Compound & Space group & Case & Functional & Remark & Substitution energy [eV] \\
\hline
Al₂AsInN₂ & I4̄m2 & zinc on the indium site, substituted fraction x = 1/5 & PET-OMat-S (machine-learned potential) & - & -0.68 \\
ilmenite-type lithium niobate & R3̄ & magnesium on the lithium site, substituted fraction x = 1/8 & PBE & doubtful: it includes the strain energy of another functional's geometry & 0.22 \\
alpha-silicon nitride & - & oxygen on the nitrogen site (site 2 of 4), substituted fraction x = 1/16 & MACE-MPA-0+D3(BJ) (machine-learned potential) & - & -1.50 \\
ReTa & Cmmm & manganese on the rhenium site, substituted fraction x = 1/16 & r2SCAN & doubtful: it includes the strain energy of another functional's geometry & 0.55 \\
Ge₂HfN₄ & Cc & carbon on the nitrogen site (site 4 of 4), substituted fraction x = 1/16 & r2SCAN+rVV10 & doubtful: it includes the strain energy of another functional's geometry & 2.45 \\
C₄Ti₃W & R3̄m & hafnium on the titanium site (site 2 of 2), substituted fraction x = 1/12 & PBE & - & 0.22 \\
ordered Zr₀.₅Ti₀.₅Si₂ & Amm2 & antimony on the silicon site (site 4 of 4), substituted fraction x = 1/20 & MACE-MPA-0 (machine-learned potential) & - & 0.90 \\
ClFPb & Pmmn & oxygen on the fluorine site, (100)-oriented, in-plane biaxial strain of -2%, 1 of 8 sites doped & SevenNet-l3i5 (machine-learned potential) & - & 2.91 \\
CeMgPd & P6̄2m & indium on the palladium site (9-fold site), substituted fraction x = 1/9 & SevenNet-l3i5 (machine-learned potential) & - & 0.92 \\
antifluorite magnesium germanide & - & silver on the magnesium site, substituted fraction x = 1/32 & r2SCAN & doubtful & 0.93 \\
MgCd3S4 & P21/m & P substituting for S (next to 6 Cd), 1 in 16 & MACE-MPA-0 (machine-learned potential) & - & 1.65 \\
ordered Al₀.₅Ga₀.₅As & I4̄m2 & tellurium on the arsenic site (next to 2 Al and 2 Ga), substituted fraction x = 1/16 & PBEsol & doubtful & 0.89 \\
In₂Te₆Zn₃ & P3m1 & cadmium on the indium site (4-fold site), substituted fraction x = 1/6 & PET-OMat-S (machine-learned potential) & doubtful: it includes the strain energy of another functional's geometry & -0.20 \\
ordered In₀.₅Al₀.₅P₀.₅As₀.₅ & Pm & magnesium on the indium site (site 2 of 3), substituted fraction x = 1/6 & r2SCAN & - & 0.15 \\
HfIr3 & Pm-3m & Y substituting for Hf, 1 in 8 & LAK & doubtful: it includes the strain energy of another functional's geometry & 1.81 \\
LuO₃Y & P3m1 & zirconium on the lutetium site, (0001)-oriented, in-plane biaxial strain of +1%, 1 of 6 sites doped & PET-OMat-S+D3(BJ) (machine-learned potential) & - & 1.67 \\
Mo₃Ti & Pm3̄n & tantalum on the molybdenum site, substituted fraction x = 1/24 & PBEsol & - & -0.06 \\
LaN₃O₆ & R3m & barium on the lanthanum site, substituted fraction x = 1/5 & PBEsol & doubtful & 2.44 \\
Cd₃Sc & P6₃/mmc & tungsten on the scandium site, substituted fraction x = 1/6 & PBE & doubtful: it includes the strain energy of another functional's geometry & 3.54 \\
Co₃NiSi₈ & Fmmm & iron on the cobalt site (site 2 of 2), substituted fraction x = 1/6 & PBE & - & 0.52 \\
Al₆CoCu₂Ni & P3m1 & cadmium on the copper site (next to 8 Al and 3 Co), substituted fraction x = 1/6 & LDA & doubtful: it includes the strain energy of another functional's geometry & 1.32 \\
Pb2STe & R-3m & Cl substituting for S, 1 in 7 & r2SCAN & doubtful: it includes the strain energy of another functional's geometry & -0.43 \\
Ac2O2BrCl & P4mm & S substituting for Cl, 1 in 4 & PBEsol & - & 2.99 \\
Ta & Im-3m & In substituting for Ta, 1 in 32 & MACE-MPA-0 (machine-learned potential) & - & 0.29 \\
NiCu2 & Fm-3m & Al substituting for Ni, 1 in 8 & PET-OMat-S (machine-learned potential) & - & -0.94 \\
ruthenium dioxide (RuO₂) & P4₂/mnm & chlorine on the oxygen site, substituted fraction x = 1/16 & PBE & doubtful: it includes the strain energy of another functional's geometry & 2.37 \\
orthorhombic magnesium germanium nitride & - & indium on the magnesium site, substituted fraction x = 1/8 & LDA & - & 3.82 \\
ordered SbTe₀.₅Se₀.₅ & P3m1 & phosphorus on the tellurium site (site 2 of 3), substituted fraction x = 1/9 & PBE+D3(BJ) & doubtful & 0.72 \\
Ti2Ru2IrRhAl2 & I4mm & Co substituting for Ir, 1 in 4 & r2SCAN+rVV10 & doubtful: it includes the strain energy of another functional's geometry & 1.38 \\
FeLiP & P4/nmm & arsenic on the phosphorus site, substituted fraction x = 1/8 & PBE & - & 0.69 \\
AlAs₃GaIn & P3m1 & silicon on the indium site, substituted fraction x = 1/4 & SevenNet-l3i5 (machine-learned potential) & - & 0.38 \\
gamma-germanium nitride & Fd3̄m & silicon on the germanium site (4-fold site), substituted fraction x = 1/12 & PBEsol & - & -1.71 \\